silver thiophosphate (Ag$_{3}$PS$_{4}$) (Pmn2$_{1}$, orthorhombic), gold-on-phosphorus substitution, substitution level 1/4
functional: MACE-MPA-0 (machine-learned potential)
substitution energy: 2.86 eV

Ga2BAs2Sb (Cm), Zn substituting for B, 1 in 5
functional: DFT-HSE06
remark: doubtful: it includes the strain energy of another functional's geometry
substitution energy: -0.03 eV

SnMgCs$_{2}$Te$_{4}$ (I$\bar{4}$2m, tetragonal), rubidium-on-cesium substitution, substitution level 1/8
functional: DFT-HSE06
substitution energy: 0.09 eV

calcium fluoride (CaF$_{2}$) (Fm$\bar{3}$m, cubic), cobalt-on-calcium substitution, substitution level 1/8
functional: DFT-r2SCAN
remark: doubtful: it includes the strain energy of another functional's geometry
substitution energy: 6.52 eV

Zr$_{3}$Hf$_{3}$CN$_{3}$ (P1, triclinic), titanium-on-zirconium substitution (next to 2 C and 4 N), substitution level 1/9
functional: BEEF-vdW
remark: doubtful: it includes the strain energy of another functional's geometry
substitution energy: 0.49 eV

AlZn$_{2}$Ag$_{4}$ (Cmmm, orthorhombic), silicon-on-aluminum substitution, substitution level 1/4
functional: r2SCAN+SOC
remark: doubtful
substitution energy: 0.70 eV

AlMn$_{2}$Ti (Fm$\bar{3}$m, cubic), indium-on-aluminum substitution, substitution level 1/8
functional: rMS-RPBEl
remark: doubtful: it includes the strain energy of another functional's geometry
substitution energy: 1.30 eV

beta-magnesium molybdate, sodium-on-magnesium substitution (site 1 of 2), substitution level 1/8
functional: optB86b-vdW
remark: doubtful: it includes the strain energy of another functional's geometry
substitution energy: 4.41 eV

Ga$_{3}$In$_{2}$NiY$_{3}$ (P31m, trigonal), aluminum-on-gallium substitution, substitution level 1/9
functional: r2SCAN+SOC
remark: doubtful: it includes the strain energy of another functional's geometry
substitution energy: -0.07 eV

RuMoNb$_{3}$ (C2/c, monoclinic), tungsten-on-molybdenum substitution, substitution level 1/6
functional: optB88-vdW
remark: doubtful: it includes the strain energy of another functional's geometry
substitution energy: 0.32 eV

TaWS2Se2 (R3m), Cl substituting for Se (next to 3 W), 1 in 8
functional: HSE06+D3(BJ)
substitution energy: 0.53 eV

SrSb$_{2}$ (P2$_{1}$/m, monoclinic), zirconium-on-strontium substitution, substitution level 1/8
functional: MACE-MPA-0 (machine-learned potential)
substitution energy: 1.37 eV

γ-yttrium disilicate (P2$_{1}$/c, monoclinic), boron-on-silicon substitution, substitution level 1/8
functional: DFT-PBEsol
remark: doubtful: the cell isn't fully relaxed
substitution energy: 4.22 eV

cubic Na3PSe4 (I-43m), Sb substituting for Se, 1 in 16
functional: DFT-r2SCAN
substitution energy: 2.33 eV

Ba$_{2}$SiSe$_{4}$ (P2$_{1}$/m, monoclinic), germanium-on-silicon substitution, substitution level 1/4
functional: TM
remark: doubtful: it includes the strain energy of another functional's geometry
substitution energy: 0.74 eV

Al$_{9}$WNbTa (Fmm2, orthorhombic), zinc-on-aluminum substitution (next to 8 Al, 2 Nb, 1 Ta and 1 W), substitution level 1/27
functional: r2SCAN+SOC
substitution energy: -0.14 eV

WTiZr$_{3}$Si$_{3}$ (P$\bar{6}$c2, hexagonal), niobium-on-titanium substitution, substitution level 1/4
functional: DFT-r2SCAN
substitution energy: 0.15 eV

Al$_{2}$PtHf$_{6}$ (P$\bar{6}$2m, hexagonal), germanium-on-aluminum substitution, substitution level 1/6
functional: DFT-r2SCAN
substitution energy: -0.72 eV

ScMgSe$_{2}$ (R3m, rhombohedral), sulfur-on-selenium substitution (site 1 of 2), substitution level 1/14
functional: DFT-HSE06
substitution energy: -0.35 eV

ordered In$_{0.75}$Al$_{0.25}$P$_{0.625}$As$_{0.375}$ (P1, triclinic), silicon-on-aluminum substitution (next to 2 As and 2 P), substitution level 1/4
functional: DFT-HSE06
remark: doubtful: it includes the strain energy of another functional's geometry
substitution energy: 2.18 eV

MoTi$_{4}$C$_{4}$N (R$\bar{3}$m, rhombohedral), bismuth-on-molybdenum substitution, substitution level 1/4
functional: DFT-r2SCAN
substitution energy: 7.91 eV

TaRe3S4Te4 (R3m), Sb substituting for Ta, 1 in 4
functional: DFT-PBEsol
substitution energy: 2.94 eV

InBi$_{3}$S$_{6}$ (Cmc2$_{1}$, orthorhombic), selenium-on-sulfur substitution (site 1 of 4), substitution level 1/24
functional: DFT-HSE06
remark: doubtful: it includes the strain energy of another functional's geometry
substitution energy: 0.05 eV

ordered Hg$_{0.25}$Zn$_{0.75}$S$_{0.625}$Se$_{0.375}$ (R3m, rhombohedral), arsenic-on-selenium substitution (site 1 of 3), substitution level 1/9
functional: PET-OMat-S (machine-learned potential)
substitution energy: 1.86 eV

TaTi$_{2}$ZrN$_{4}$ (P2/m, monoclinic), antimony-on-tantalum substitution, substitution level 1/4
functional: DFT-HSE06
substitution energy: 6.22 eV

zinc-blende gallium antimonide (F$\bar{4}$3m, cubic), silicon-on-antimony substitution, substitution level 1/16
functional: DFT-PBEsol
remark: doubtful
substitution energy: 0.47 eV

MnIr4Ga3 (I4/mmm), Mg substituting for Mn, 1 in 4
functional: PET-OMat-S (machine-learned potential)
substitution energy: -0.70 eV

ordered In$_{0.625}$Al$_{0.375}$P$_{0.125}$Sb$_{0.875}$ (Pm, monoclinic), tin-on-antimony substitution (site 4 of 7), substitution level 1/14
functional: DFT-r2SCAN
substitution energy: 1.03 eV

α-GeSe (Pnma), Co substituting for Ge, 1 in 16
functional: SevenNet-0 (machine-learned potential)
remark: doubtful: it includes the strain energy of another functional's geometry
substitution energy: 1.64 eV

ordered In$_{0.75}$Ga$_{0.25}$Sb (Cm, monoclinic), selenium-on-antimony substitution (site 6 of 8), substitution level 1/24
functional: DFT-HSE06
remark: doubtful
substitution energy: -0.13 eV

Zn$_{2}$RuSc$_{2}$ (I4/mmm, tetragonal), magnesium-on-zinc substitution, substitution level 1/10
functional: DFT-PBEsol
substitution energy: 0.30 eV

vanadium disilicide (VSi$_{2}$) (P3$_{2}$12, trigonal), zirconium-on-vanadium substitution, substitution level 1/9
functional: MACE-MPA-0 (machine-learned potential)
substitution energy: 0.53 eV